β-Pt2Si was studied in SCAN+rVV10, where its average DOS within approximately ±0.2 eV of the Fermi level equals 0.199 states/eV per atom. Within LDA, NbPt7 (Fm-3m) is found to have an average DOS within approximately ±0.2 eV of the Fermi level of 0.998 states/eV per atom. Ru3Ir4Co (Amm2) was studied in r2SCAN (remark: doubtful: the cells may be in different spin or electronic states, so their differences needn't come from the stated change), where its average DOS within approximately ±0.2 eV of the Fermi level equals 1.027 states/eV per atom. Within WC, VO2 (Fm-3m) (on the lattice of WO2) is found to have an average DOS within approximately ±0.2 eV of the Fermi level of 0.835 states/eV per atom, a mean Fermi velocity ⟨vF⟩ of 1.191 10⁵ m/s, a spin polarization near the Fermi level of 99.98 % and a maximum atom-resolved spin moment of 1.050 μ_B. Au2NiSn (P4/nmm) was studied in BEEF-vdW, where its average DOS within approximately ±0.2 eV of the Fermi level equals 0.576 states/eV per atom, its polycrystalline shear modulus in the Voigt-Reuss-Hill approximation equals 8.19 GPa, its polycrystalline Young's modulus (Hill) equals 23.91 GPa, its elastic modulus C11 equals 126.3 GPa, its elastic modulus C12 equals 87.75 GPa and its elastic modulus C13 equals 90.81 GPa. Fe2Co (I4/mmm) was studied in AM05, where its average DOS within approximately ±0.2 eV of the Fermi level equals 0.566 states/eV per atom, its mean Fermi velocity ⟨vF⟩ equals 4.365 10⁵ m/s, its spin polarization near the Fermi level equals -45.33 % and its maximum atom-resolved spin moment equals 2.574 μ_B. Ti3SbO2 (P-3m1) was studied in SOGGA11, where its average DOS within approximately ±0.2 eV of the Fermi level equals 0.922 states/eV per atom. Cr2NbWN4 (P3m1) was studied in HSE06, where its average DOS within approximately ±0.2 eV of the Fermi level equals 0.215 states/eV per atom. Within PBEsol, BaSrIrMg (R3m) (+1.2% biaxial strain in the (0001) plane) is found to have an average DOS within approximately ±0.2 eV of the Fermi level of 0.768 states/eV per atom, an E_strained − E_unstrained of 2.519 meV per atom and an average in-plane stress (σxx + σyy)/2 (tensile > 0) of 0.946 GPa. Within WC, W2CrMn (Fm-3m) is found to have an average DOS within approximately ±0.2 eV of the Fermi level of 0.855 states/eV per atom and a mean Fermi velocity ⟨vF⟩ of 3.210 10⁵ m/s. sudovikovite (PtSe2) (+2.25% biaxial strain in the (0001) plane) was studied in r2SCAN+D3(BJ), where its average DOS within approximately ±0.2 eV of the Fermi level equals 0.228 states/eV per atom, its mean Fermi velocity ⟨vF⟩ equals 3.994 10⁵ m/s, its E_strained − E_unstrained equals 11.16 meV per atom and its average in-plane stress (σxx + σyy)/2 (tensile > 0) equals 3.870 GPa. Within HISS, Rh4AgCu (Amm2) (on the lattice of Co4AgCu) is found to have an average DOS within approximately ±0.2 eV of the Fermi level of 0.683 states/eV per atom.